First-principles data

Task: estimate the r²SCAN on HSE06 geometries result for Cl_O–Sc_Zr in m-O2Zr (charge +1, spin 1/2, on the O site with 3 Zr at a mean 2.09 Å, about C1 symmetry, nucleus: O with 3 Zr at 2.04 to 2.17 Å, 2.65 Å from the atom with the most spin) (remark: this charge is never the stable one; in a test radical the isotropic part was over 25% off the all-electron value).
Answer: isotropic ¹⁷O hyperfine coupling a -12.2 MHz and axial ¹⁷O hyperfine coupling b (A∥ = a + 2b) -10.7 MHz

Task: estimate the r²SCAN on HSE06 geometries result for F_O–Si_Ge in alpha-quartz GeO2 (P3121) (charge 0, spin 1/2, about C1 symmetry, nucleus: O with 2 Ge at 1.73 to 1.78 Å, 1.78 Å from the atom with the most spin) (remark: this charge is never the stable one; in a test radical the isotropic part was over 25% off the all-electron value).
Answer: isotropic ¹⁷O hyperfine coupling a -92.9 MHz and axial ¹⁷O hyperfine coupling b (A∥ = a + 2b) -15.1 MHz

Q: What does HSE give for Sc_Hf–Ta_Hf in monoclinic HfO2 (P21/c) (charge -1, spin 1/2, about C1 symmetry, nucleus: O with 1 Ta at 2.02 Å and 2 Hf at 2.07 to 2.12 Å, 2.02 Å from the atom with the most spin)?
A: The isotropic ¹⁷O hyperfine coupling a is 4.01 MHz, the axial ¹⁷O hyperfine coupling b (A∥ = a + 2b) is -3.33 MHz, the net spin on the atom (in its Voronoi cell) is 0.035 electrons, the net s spin on the atom (in its PAW sphere) is -0.001 electrons and the net p spin on the atom (in its PAW sphere) is 0.002 electrons.

Q: What does r²SCAN on HSE06 geometries give for Hf_Al–La_Al in alpha-Al2O3 (charge +2, spin 1/2, about C1 symmetry, nucleus: O with 4 Al at 1.85 to 1.97 Å, 2.58 Å from the atom with the most spin) (remark: in a test radical the isotropic part was over 25% off the all-electron value)?
A: The isotropic ¹⁷O hyperfine coupling a is -4.96 MHz and the axial ¹⁷O hyperfine coupling b (A∥ = a + 2b) is -6.16 MHz.

Task: estimate the DD-PBE0 on HSE06 geometries result for B on Si's site next to F on O's site in HfSiO4 (I41/amd) (charge +1, spin 1/2, about Cs symmetry, nucleus: O with 1 B at 1.35 Å and 2 Hf at 2.19 to 2.31 Å, 2.41 Å from the atom with the most spin, mean of 2 alike).
Answer: isotropic ¹⁷O hyperfine coupling a -4.65 MHz, axial ¹⁷O hyperfine coupling b (A∥ = a + 2b) -11.8 MHz, quadrupole coupling eQVzz/h of ¹⁷O -3.47 MHz and net spin on the atom (in its Voronoi cell) 0.065 electrons

Task: estimate the r²SCAN on HSE06 geometries result for a Mn_Hf center in ordered Hf0.5Zr0.5O2 (Pc) (polar orthorhombic phase, Hf and Zr in alternate (001) planes, charge +1, spin 2, about C1 symmetry, nucleus: O with 1 Mn at 1.88 Å, 1 Hf at 2.14 Å and 2 Zr at 2.15 to 2.33 Å, 1.88 Å from the atom with the most spin) (remark: a state with opposed spins is lower; the ground state is unsure; in a test radical the isotropic part was over 25% off the all-electron value).
Answer: isotropic ¹⁷O hyperfine coupling a 0.24 MHz and axial ¹⁷O hyperfine coupling b (A∥ = a + 2b) 2.19 MHz

Q: What does DD-PBE0 on HSE06 geometries give for Fe_Ga–Ge_Ga in beta-Ga2O3 (C2/m) (charge +1, spin 5/2, on the Ga site with 4 O at a mean 1.84 Å and the Ga site with 6 O at a mean 2.00 Å, about C1 symmetry, nucleus: O with 2 Ga at 1.84 to 1.93 Å and 1 Fe at 1.95 Å, 1.95 Å from the atom with the most spin)?
A: The isotropic ¹⁷O hyperfine coupling a is -13.1 MHz, the axial ¹⁷O hyperfine coupling b (A∥ = a + 2b) is -2.40 MHz, the quadrupole coupling eQVzz/h of ¹⁷O is 4.67 MHz and the net spin on the atom (in its Voronoi cell) is 0.133 electrons.